We ran r2SCAN+rVV10 on the reaction Ru(EtCp)2 → C14H17Ru* + H* (by C-H scission; Ru(EtCp)2 = bis(ethylcyclopentadienyl)ruthenium) at a full inhibitor layer of 1,3-dimethylimidazol-2-ylidene (bound by IMe → C5H7N2* + ½ H2; 3.4 per nm²) on bare (111) face of copper (simulation cell cross-section 1.48 nm²) (remark: not checked against measurements; the inhibitors move aside, over an unknown barrier) and found that its reaction energy from the separated reactants to the adsorbed products is 1.18 eV.
We ran ωB97M-V//PBE0-D3(BJ) on the gas-phase reaction WCl4 + H2 → WHCl3 + HCl (remark: not checked against measurements) and found that its enthalpy change of the reaction at 298 K is 89.0 kJ mol⁻¹, its Gibbs energy change on reaction at 298 K and 1 bar is 77 kJ mol⁻¹, its Gibbs energy change on reaction at 500 K and 1 bar is 69 kJ mol⁻¹ and its Gibbs energy change on reaction at 700 K and 1 bar is 60 kJ mol⁻¹.
We ran r2SCAN+rVV10 on the antipolar Pbca phase of HfO₂ with Co substituted on 6.25% of the cation sites and 3.12% of the O sites vacant for charge compensation (stress-free, Hf₃₀Co₂O₆₂ SQS supercell, one configuration) and found that its cell volume normalized per cation site is 32.85 Å^3 and its total magnetization of the cell, spin only, initialized ferromagnetically is 6 μ_B.
We ran r2SCAN + Boltzmann transport with a constant mean free path on Pd₃Si (palladium silicide) [Pnma] (r2SCAN-relaxed structure, c < a < b) (remark: this method missed its lab check; the bands' parts of the mean Hall coefficient nearly cancel, so unequal scattering could change even its sign) and found that its weak-field ordinary Hall coefficient at 295 K with the magnetic field along the a axis is 7.93 ×10⁻¹⁰ m³/C, its weak-field ordinary Hall coefficient at 295 K with the magnetic field along the b axis is -11.7 ×10⁻¹⁰ m³/C, its 295 K low-field ordinary Hall coefficient (B along c, electrons negative, holes positive) is 5.14 ×10⁻¹⁰ m³/C and its orientationally averaged weak-field ordinary Hall coefficient at 295 K is 0.446 ×10⁻¹⁰ m³/C.
We ran transition-state theory on optB88-vdW//r2SCAN+rVV10 on HfCl4 adsorbed on a full inhibitor layer of butanethiol (bound by BuSH + OH* → C4H9S* + H2O; 3.1 per nm²), less one molecule per cell, on amorphous Ta2O5 with 4.7 OH per nm² (1.27 nm² cell, gas at 10 Pa) (remark: not checked against measurements; one patch of a glass that a learned potential made; the slab has a lower form; with estimated vibrations) and found that its lg θeq for molecular adsorption at 250 °C, with no reactions considered is 0.0.
When tetragonal (P42/nmc) ZrO₂:Al with Al at a cation-site fraction of 6.25% and compensating V_O at an O-site fraction of 1.56% (epitaxially strained to the (111) plane of the polar phase at +2% biaxial strain, in its own lowest-energy orientation, single Zr₃₀Al₂O₆₃ SQS) is calculated with DFT (PBEsol) (remark: not checked against measurements; the tetragonal cell is distorted, and is tetragonal only on average), the orientationally averaged ε∞ is 5.36.
When gallium-doped Hf₀.₅Zr₀.₅O₂, monoclinic P21/c polymorph, 12.5% cation-site substitution, 3.12% of O sites vacant as compensation (epitaxially strained to the (111) plane of the polar phase at +2% biaxial strain, in its own lowest-energy orientation, single Hf₁₄Zr₁₄Ga₄O₆₂ SQS) is calculated with r2SCAN+rVV10, the density is 7.859 g/cm³ and the effective polar phonon frequency is 331 cm^-1.
We ran PBEsol on r2SCAN+rVV10 geometries on a free-standing (-111) film of 5 cation layers cut from monoclinic (P21/c) ZrO2 (with 3 H2O taken up on each face per 44 Å² cell) (remark: the same calculation in r2SCAN+rVV10 missed its lab check) and found that its surface energy per unit area (mean of both faces, relative to the crystal and free H2O at 0 K) is -0.19 J/m2 and its mean H₂O uptake energy per molecule, relative to the adsorbate-free film (negative if downhill) is -1.175 eV.
We ran DD-PBE0 on HSE06 geometries on the complex formed by titanium incorporated on the hafnium sublattice and the hydrogen interstitial in monoclinic hafnium oxide (charge 0, spin 1/2, about C1 symmetry, nucleus: O with 1 H at 0.99 Å, 1 Ti at 2.15 Å and 2 Hf at 2.18 to 2.25 Å, 2.15 Å from the atom with the most spin) and found that its ¹⁷O Fermi contact term is 3.10 MHz, its oxygen-17 anisotropic hyperfine constant b, defined by A∥ = a + 2b is -0.87 MHz, its CQ(¹⁷O) is -5.96 MHz and its ∫(ρ↑ − ρ↓) dV over the atom's Voronoi cell is 0.006 electrons.
When an In atom (bonded to 5 O; 3.38 Å from the defect) at interstitial H (charge +1; as a hydroxyl; nearest metals In at 2.5 Å, Zn at 2.5 Å, Zn at 2.7 Å, Zn at 2.7 Å and In at 2.7 Å) in amorphous InGaZnO4 (cooled at 270 K/ps) is calculated with DFT (r2SCAN) (remark: not checked against measurements; a learned potential made the glass; without the cell's charged background, about 0.2 eV higher per unit of positive charge; with the core hole its sign may differ), the initial-state In 1s core-level binding energy shift relative to the In average in the defect-free film is -0.18 eV and the initial-state In 1s core-level shift (CLS) from the same atom's binding energy in the pristine structure is 0.12 eV.
We ran r2SCAN+rVV10 on tetragonal (P42/nmc) Hf₀.₅Zr₀.₅O₂:Ga with Ga at a cation-site fraction of 6.25% and compensating V_O at an O-site fraction of 1.56% (epitaxially strained to the (111) plane of the polar phase at -3% biaxial strain, in its own lowest-energy orientation, single Hf₁₅Zr₁₅Ga₂O₆₃ SQS) (remark: the tetragonal cell is distorted, and is tetragonal only on average) and found that its cell volume normalized per cation site is 33.63 Å^3 and its average in-plane normal stress, (σ1 + σ2)/2, tension positive is 0.0 GPa.
When an O atom (bonded to 2 Ga and 1 Zn; 3.49 Å from the defect) at an O vacancy holding one H (charge -1; as H on metal; the missing O was bonded to 2 Ga and 1 Zn; nearest metals Ga at 1.4 Å, Zn at 1.5 Å, Ga at 2.1 Å, Zn at 3.1 Å and Ga at 3.3 Å) in amorphous ternary oxide containing gallium and zinc in a mole ratio of 2 to 1 is calculated with LAK on r2SCAN geometries (remark: such values missed their lab check; a learned potential made the glass; metals trap two of the electrons, and in HSE06 such forms are almost never as stable as charge +1), the oxygen-17 quadrupolar coupling C_Q is 5.10 MHz.